Computed values

crystal & space group & case & functional & remark & result \\
\hline
orthorhombic Pd3B & #62 & - & optB88-vdW//rev-vdW-DF2 & not checked against measurements; counts from a falsely ferromagnetic state of an element & ΔHf(298 K), harmonic approximation -0.240 eV per atom \\
a-SiO2 with a surface OH coverage of 4.1 per nm² & - & reaction AcOH → OAc* + H* (by O-H scission, opening one of the surface's Si-O bonds; AcOH = acetic acid), 1.45 nm² cell, gas at 10 Pa & transition-state theory on rev-vdW-DF2//r2SCAN+rVV10 & this method missed its lab check on sticking probabilities; a lower path may exist; one patch of a glass that a learned potential made; the product can fall back, so it assumes a further step that takes 1 s; the slab has a lower form; with estimated vibrations & log10(r_net / s⁻¹) per site at 150 °C, competing reactions neglected -7.0; log10(r_net / s⁻¹) per site at 250 °C, competing reactions neglected -8.2; log10(r_net / s⁻¹) per site at 350 °C, competing reactions neglected -9.2; log10(r_net / s⁻¹) per site at 450 °C, competing reactions neglected -9.9 \\
monoclinic (P21/c) HfO2 with La on 6.25% of the cation sites and Nb on 6.25% of the cation sites & - & clamped to the polar phase's (001) plane at 0% biaxial strain, in its own lowest orientation, one quasi-random Hf28La2Nb2O64 cell & HSE06 on r2SCAN+rVV10 geometries & not checked against measurements & theoretical E_gap (counting any defect levels) 4.56 eV \\
tetragonal RuSn2 & #140 & r2SCAN structure & HSE06 & - & Sharvin conductance per unit area through the (001) plane 0.618 ×10¹⁵ S/m²; Sharvin conductance per unit area through the (100) plane 0.730 ×10¹⁵ S/m²; Sharvin conductance per unit area through the (110) plane 0.689 ×10¹⁵ S/m²; Sharvin conductance per unit area through the (101) plane 0.660 ×10¹⁵ S/m²; Sharvin conductance per unit area through the (111) plane 0.661 ×10¹⁵ S/m² \\
amorphous InGaZnO4 & - & O atom (bonded to 1 In, 1 Ga and 1 Zn; 3.08 Å from the defect) at an O vacancy (charge 0; the missing O was bonded to 1 In, 1 Ga and 1 Zn; nearest metals Ga at 1.7 Å, Zn at 1.8 Å, In at 2.4 Å, Zn at 3.2 Å and In at 3.4 Å) & HSE06 on r2SCAN geometries & such values missed their lab check; a learned potential made the glass & C_Q(¹⁷O) 3.56 MHz \\
gas-phase dissociative ionization e⁻ + WPhF5 → WPhF4⁺ + F + 2 e⁻ & - & - & r2SCAN-D4//ωB97X-D3(BJ) & not checked against measurements & reaction threshold energy from thermochemistry at 0 K 11.97 eV \\
amorphous In-Ga-Zn oxide (In:Ga:Zn = 2:2:1) & - & In atom (bonded to 5 O; 3.48 Å from the defect) at interstitial H (charge -1; as H on metal; nearest metals Ga at 1.8 Å, In at 2.0 Å, In at 2.7 Å, In at 3.0 Å and Ga at 3.0 Å) & LAK on r2SCAN geometries & such values missed their lab check, which had only other elements; a learned potential made the glass; usually not the lowest form at this charge & ¹¹⁵In nuclear quadrupole coupling constant (C_Q) 125 MHz \\
BH2OH* → BHOH* + H* on Ru(0001) & - & - & rev-vdW-DF2 & not checked against measurements; a bond is so stretched that an adsorbate may be little more than its pieces & ΔE of reaction with adsorbates at infinite separation -0.22 eV \\
a-InGaO (In:Ga = 3:1) & - & In atom (bonded to 5 O; 3.06 Å from the defect) at an O vacancy holding two H (charge 0; as two H on metals; the missing O was bonded to 1 In and 2 Ga; nearest metals Ga at 1.8 Å, In at 2.2 Å, Ga at 2.5 Å, Ga at 2.9 Å and Ga at 3.5 Å) & LAK on r2SCAN geometries & such values missed their lab check, which had only other elements; a learned potential made the glass & ¹¹⁵In nuclear quadrupole coupling constant (C_Q) 233 MHz \\
O–P bond scission of PO* to O* + P* over the Si termination of Mo3Si(110) & - & - & RPBE//rev-vdW-DF2 & not checked against measurements & ΔE of reaction with adsorbates at infinite separation -0.69 eV \\
tetragonal Ni2B & #140 & - & LAK & not checked against measurements & Sharvin conductance per unit area through the (001) plane 1.10 ×10¹⁵ S/m²; Sharvin conductance per unit area through the (100) plane 0.814 ×10¹⁵ S/m²; Sharvin conductance per unit area through the (110) plane 0.876 ×10¹⁵ S/m²; Sharvin conductance per unit area through the (101) plane 1.04 ×10¹⁵ S/m²; Sharvin conductance per unit area through the (111) plane 1.02 ×10¹⁵ S/m²; average Sharvin conductance per unit area over all plane orientations 0.967 ×10¹⁵ S/m² \\
6-atom cobalt cluster on the (111) surface of platinum & - & lowest form found, unreacted with the surface & RPBE & the same calculation in r2SCAN+rVV10 missed its lab check & energy gain per atom on clustering of isolated adatoms (positive if clustering is favorable) 0.36 eV; dissociation energy for loss of one atom as an isolated adatom 0.52 eV; formation energy per atom with respect to bulk metal 0.57 eV; energy released per atom on forming the adsorbed cluster from free gas-phase atoms (positive if exothermic) 3.78 eV; fragmentation energy into adsorbed clusters of 4 and 2 atoms 0.96 eV; fragmentation energy into adsorbed clusters of 3 and 3 atoms 0.72 eV \\
wurtzite AlN with Ca on 25% of the cation sites and Hf on 25% of the cation sites & - & stress-free, one quasi-random Al24Ca12Hf12N48 cell & r2SCAN+rVV10 & - & volume per cation site 25.97 Å^3; axial ratio 1.506; mean wurtzite u value 0.4002 \\
near-interface oxygen vacancy in a-SiO2/a-InGaZnO4, structural model 2 & - & 2.3 Å into the amorphous InGaZnO4 from interface 1 & HISS & one site in one model; shallow levels aren't counted; the defect moves or rebonds away from this site; a lower structure may be missing & most stable charge state over the full EF range of the a-InGaZnO4 bandgap 2 e \\
monoclinic HfO2 & - & F in an interstitial position (F_i), net spin 1 μB at charge 0 and 0 μB at charge -1, in a metastable form at charge -1 & r²SCAN & such barriers missed their lab check, and real ones can be far lower & classical barrier for electron capture at charge state 0 (configuration-coordinate diagram) 0.46 eV \\
non-crystalline In–Ga–Zn oxide with [In]:[Ga]:[Zn] = 3:2:1 & - & O atom (neighbours Ga at 1.92 Å (which has 4 O), In at 2.16 Å (5 O), In at 2.17 Å (6 O), In at 2.31 Å (5 O); 1.73 Å from the defect) at an O vacancy holding one H (charge -1; as H on metal; the missing O was bonded to 2 In and 2 Ga; nearest metals In at 2.0 Å, In at 2.3 Å, Ga at 2.3 Å, Ga at 2.3 Å and In at 2.9 Å) & r2SCAN ΔSCF & not checked against measurements; a learned potential made the glass; it may ionize in a larger cell; metals trap two of the electrons, and in HSE06 such forms are almost never as stable as charge +1; without the cell's charged background, about 0.2 eV higher per unit of positive charge & O 1s core-level binding energy shift relative to the O average in the defect-free film -0.19 eV \\